Formula  Space group  Theory  EPC constant λ
ThSbAs  I4/mmm  linear response in PBEsol  0.23
Ba2CuSi2P  #156  linear response in PBEsol  0.39
In5Sb  #12  linear response in PBEsol  0.92
NaCaPt2P2  #44  linear response in PBEsol  0.80
NaBe2As2  #164  linear response in PBEsol  0.62
Ti2MoIr  #225  linear response in PBEsol  0.50
SrPt3Ga2  #191  linear response in PBEsol  0.28
Nb6RhIn  #200  linear response in r²SCAN  1.35
KB6  Pm-3m  linear response in PBEsol  0.31
Nb2MoB2  #127  linear response in PBEsol  0.23
ThBeSi  #194  linear response in PBEsol  0.10
Ti2W  #164  linear response in PBEsol  1.04
Heusler Au2ZrIn  -  linear response in PBEsol  0.50
CaLa5In2  #139  linear response in PBEsol  1.17
BaTaO3  #221  linear response in PBEsol  0.20
HfAs  #225  linear response in PBEsol  0.94